Computed values

formula	symmetry	system	method	remark	result
C40 CrSi2	P6222	Te substituting for Cr, 16.7% Te	r2SCAN meta-GGA	-	average distance from the dopant site to its 10 nearest neighbors 3.323 angstrom; volume change per atom 20.18 %
Pt2Ge	P31m	Sb substituting for Pt (10-fold site), 1 in 18	r2SCAN meta-GGA	-	average distance from the dopant site to its 10 nearest neighbors 2.959 angstrom; volume change per atom 5.814 %
Ba$_{3}$SiO$_{5}$	I4/mcm	Sc$_{\mathrm{Ba}}$ defect (10-fold site), substituted fraction x = 1/12	r2SCAN meta-GGA	-	average distance from the dopant site to its 10 nearest neighbors 2.841 angstrom; volume change per atom 3.492 %
Y$_{5}$Si$_{3}$ (yttrium silicide)	Fmmm	Al$_{\mathrm{Si}}$ defect (10-fold site), substituted fraction x = 1/12	r2SCAN meta-GGA	doubtful: the cells may differ in a second way, such as a distortion that only some of them made, so their differences needn't come from the stated change	average distance from the dopant site to its 10 nearest neighbors 3.235 angstrom
Pd20Te7	R-3	Mn substituting for Pd (site 3 of 4), 1 in 20	r2SCAN meta-GGA	doubtful: the result may have an error that comes from the set-up or the analysis	average distance from the dopant site to its 10 nearest neighbors 2.873 angstrom
SrMgH4	Cmc21	Sc substituting for Sr, 1 in 8	DFT (PBEsol)	doubtful: the result may have an error that comes from the set-up or the analysis	average distance from the dopant site to its 10 nearest neighbors 2.306 angstrom
intermetallic Mg$_{2}$Sn$_{5}$	P4/mbm	Pb$_{\mathrm{Sn}}$ defect (site 1 of 2), Pb doping level: 5%	r2SCAN meta-GGA	doubtful: the cells may differ in a second way, such as a distortion that only some of them made, so their differences needn't come from the stated change	average distance from the dopant site to its 10 nearest neighbors 3.226 angstrom
MnP-type PtSi	-	Fe$_{\mathrm{Pt}}$ defect, substituted fraction x = 1/16	r2SCAN meta-GGA	-	average distance from the dopant site to its 10 nearest neighbors 2.574 angstrom; volume change per atom -1.612 %